Simulation summary

We ran DFT (PBEsol) on a Si-on-Al substitution in AlRu (space group Pm-3m) (remark: not checked against measurements) and found that its defect formation energy relative to the lowest-energy Si site at the Ru-rich limit where a native defect becomes spontaneous is 0.00 eV, its defect formation energy relative to the lowest-energy Si site at the Al-rich limit where a native defect becomes spontaneous is 0.00 eV and its defect formation energy relative to the lowest-energy Si site, with chemical potentials halfway between their extremes is 0.00 eV.
We ran DFT (PBEsol) on a Si-on-Ti substitution in TiAl3 (space group I4/mmm) (D022 structure) (remark: not checked against measurements) and found that its defect formation energy relative to the lowest-energy Si site at the Al-rich limit where a native defect becomes spontaneous is 0.86 eV, its defect formation energy relative to the lowest-energy Si site at the Ti-rich limit where a native defect becomes spontaneous is 3.35 eV and its defect formation energy relative to the lowest-energy Si site, with chemical potentials halfway between their extremes is 2.11 eV.
We ran DFT (PBEsol) on a Si-on-Cu substitution in AlCu (space group C2/m) (the 2a Cu site, cell with β = 125°) (remark: not checked against measurements) and found that its defect formation energy relative to the lowest-energy Si site at the Cu-rich limit where a native defect becomes spontaneous is 0.78 eV, its defect formation energy relative to the lowest-energy Si site at the Al-rich limit where a native defect becomes spontaneous is 0.00 eV and its defect formation energy relative to the lowest-energy Si site, with chemical potentials halfway between their extremes is 0.31 eV.
When Si on Rh's site in RhAl (space group Pm-3m) is calculated with DFT (PBEsol) (remark: not checked against measurements), the defect formation energy relative to the lowest-energy Si site at the Rh-rich limit where a native defect becomes spontaneous is 4.63 eV, the defect formation energy relative to the lowest-energy Si site at the Al-rich limit where a native defect becomes spontaneous is 0.96 eV and the defect formation energy relative to the lowest-energy Si site, with chemical potentials halfway between their extremes is 2.80 eV.